Calculated properties

Task: estimate the r2SCAN result for Nb3CTe3 (#11).
Answer: colour parameter L* 73, colour parameter a* 0.00, CIE 1976 b* coordinate 4 and chroma (C*ab) 4

Q: What does r2SCAN give for Zr2VFe5B2 (#127)?
A: The formation enthalpy is -0.2 eV/atom.

Task: estimate the r²SCAN+U result for CsTlUBr6 (#163).
Answer: energy above the ground-state hull 40 meV atom⁻¹ and mass per unit volume 4.21 g/cm³

Q: What does r2SCAN give for La4Ni2InGe4 (C2/m)?
A: The mean atoms-in-molecules (AIM) charge on La is 1.38 e, the mean atoms-in-molecules (AIM) charge on Ni is -0.53 e, the mean atoms-in-molecules (AIM) charge on In is -0.59 e and the mean atoms-in-molecules (AIM) charge on Ge is -0.97 e.

Task: estimate the r2SCAN result for DyP5 (#11).
Answer: formation enthalpy -0.7 eV/atom

Task: estimate the r²SCAN+rVV10 result for K2CeAcTe4 (P2/m).
Answer: magnetic moment 0.0 μB per atom

Q: What does r2SCAN give for Na2Ag3Zn (R-3m)?
A: The ε2^inter(0.5 eV) is 120, the ε2^inter(0.75 eV) is 98, the ε2^inter(1 eV) is 50, the ε2^inter(1.25 eV) is 33, the ε2^inter(1.5 eV) is 21 and the ε2^inter(2 eV) is 7.2.

Q: What does r²SCAN+rVV10 give for Pt2Bi3Te (#4)?
A: The Pt 5d contribution to N(EF) in states per eV per Pt atom is 0.35, the Bi 6s contribution to N(EF) in states per eV per Bi atom is 0.066, the Bi 6p contribution to N(EF) in states per eV per Bi atom is 0.33, the Te 5s contribution to N(EF) in states per eV per Te atom is 0.049 and the Te 5p contribution to N(EF) in states per eV per Te atom is 0.46.

Task: estimate the r2SCAN result for Dy2BiO2 (I4/mmm).
Answer: modulus of rigidity (G) 37.5 GPa, Young's modulus of elasticity 96.9 GPa, Poisson's coefficient ν 0.29, mass per unit volume 9.39 g/cm³, bulk modulus under hydrostatic loading 76.9 GPa and AU 0.92

Task: estimate the r²SCAN+rVV10 shifted to the HSE06 gap result for CsAuPSeS2 (#12).
Answer: calculated absorption onset relative to the band gap 0.46 eV, direct absorption edge (α = 10 μm⁻¹) 3.62 eV, absorption coefficient at 589 nm from direct transitions 0.00 per μm and photovoltaic efficiency limit of a 0.5 μm film from direct optical transitions 5.8 %

Task: estimate the r2SCAN result for Sr5ZnGa4 (#123).
Answer: plasma frequency 4.76 eV, root mean square (RMS) electron velocity on the Fermi surface 6.79 ×10⁵ m/s, product of electrical resistivity ρ and carrier mean free path λ 15.4 ×10⁻¹⁶ Ω m², lowest plasma frequency ωp 3.87 eV, Drude plasma energy (maximum over directions) 5.15 eV and ρλ product along the best axis 13.3 ×10⁻¹⁶ Ω m²

Task: estimate the r2SCAN result for ScTa6Cl18 (R-3).
Answer: occupation n_3d per Sc atom 1.4, occupation n_5d per Ta atom 3.5, DOS-weighted average of E − E_VBM over occupied Ta 5d states -3.43 eV, occupation n_3p per Cl atom 5.3 and DOS-weighted average of E − E_VBM over occupied Cl 3p states -4.68 eV